DFT results

At the r2SCAN level, ScAuZn4 (P6/mmm) shows a magnitude of C_Q(Au) of 186 MHz and a highest Au NQR frequency of 92.9 MHz. At the r2SCAN level, Sc2RuIrGa4 (Amm2, No. 38) shows a magnitude of C_Q(Ir) of 366 MHz and a highest Ir NQR frequency of 186 MHz. According to r2SCAN, Sr2Au3Al6 (P-62m) has a magnitude of C_Q(Au) of 178 MHz and a highest Au NQR frequency of 91.2 MHz. According to r2SCAN+rVV10, SrAu2GeSe4 (I222) has a magnitude of C_Q(Au) of 531 MHz, a highest Au NQR frequency of 265 MHz and an electric field gradient asymmetry η at the germanium nucleus of 0.64. According to r2SCAN, Mg2Hg2SF6 (Fd-3m, No. 227) has a magnitude of C_Q(Hg) of 520 MHz and a highest Hg NQR frequency of 260 MHz. According to r2SCAN+rVV10, Cs2AuBr7 (I4/mmm, No. 139) has a magnitude of C_Q(Au) of 65.9 MHz and a highest Au NQR frequency of 33.0 MHz. At the r2SCAN+rVV10 level, Cs2Hg2SnI4 (I4/mmm, No. 139) shows a magnitude of C_Q(Hg) of 127 MHz and a highest Hg NQR frequency of 63.6 MHz. According to r2SCAN, SrIr4Si3 (P4/mmm, No. 123) has a magnitude of C_Q(Ir) of 119 MHz and a highest Ir NQR frequency of 59.7 MHz. At the r2SCAN level, La2Ir2Pt2P3 (I-4m2, No. 119) shows a magnitude of C_Q(Ir) of 252 MHz and a highest Ir NQR frequency of 127 MHz. According to r2SCAN, YRhIrB2 (I-4m2) has a magnitude of C_Q(Ir) of 404 MHz and a highest Ir NQR frequency of 202 MHz. At the r2SCAN level, Ba2UOsO8 (P-1) shows a magnitude of C_Q(Os) of 201 MHz and a highest Os NQR frequency of 109 MHz. According to r2SCAN, Hf2AuAl (P4/mmm, No. 123) has a magnitude of C_Q(Au) of 234 MHz and a highest Au NQR frequency of 117 MHz. According to r2SCAN, CaIrIn2Ga2 (Pmma) has a magnitude of C_Q(Ir) of 60.7 MHz and a highest Ir NQR frequency of 30.5 MHz. According to r2SCAN, ZrAu (P4/nmm, No. 129) has a magnitude of C_Q(Au) of 228 MHz and a highest Au NQR frequency of 114 MHz. According to r2SCAN, TaMoIrPt (Pmmm, No. 47) has a magnitude of C_Q(Mo) of 1.88 MHz, a highest Mo NQR frequency of 0.553 MHz, a V_zz at the Ir nucleus of -8.54 ×10²¹ V/m², an electric field gradient asymmetry η at the iridium nucleus of 0.19, a magnitude of C_Q(Ir) of 168 MHz and a highest Ir NQR frequency of 84.8 MHz. According to r2SCAN, BaIrF6 (R-3m) has a magnitude of C_Q(Ir) of 820 MHz and a highest Ir NQR frequency of 411 MHz. At the r2SCAN level, LaIr4Ge6 (I-42m, No. 121) shows a magnitude of C_Q(Ir) of 188 MHz and a highest Ir NQR frequency of 97.7 MHz. At the r2SCAN level, SrIrB (Cmce) shows a magnitude of C_Q(Ir) of 1109 MHz and a highest Ir NQR frequency of 559 MHz. At the r2SCAN+rVV10 level, C4H14Cl4HgN2 (P21/c, No. 14) shows a magnitude of C_Q(Hg) of 252 MHz and a highest Hg NQR frequency of 127 MHz. At the r2SCAN level, La2IrAu (P21/m) shows a magnitude of C_Q(Au) of 315 MHz and a highest Au NQR frequency of 173 MHz. According to r2SCAN, Cu2HgO (I41/amd, No. 141) has a magnitude of C_Q(Hg) of 74.3 MHz and a highest Hg NQR frequency of 37.2 MHz. According to r2SCAN, LaIr2Al9 (I41/amd, No. 141) has a magnitude of C_Q(Ir) of 233 MHz and a highest Ir NQR frequency of 126 MHz. At the r2SCAN+U+rVV10 level, CuAu2InO6 (C2/c, No. 15) shows a magnitude of C_Q(Au) of 250 MHz and a highest Au NQR frequency of 130 MHz. According to r2SCAN, Li4ScOsO6 (C2) has a magnitude of C_Q(Os) of 36.6 MHz and a highest Os NQR frequency of 18.9 MHz.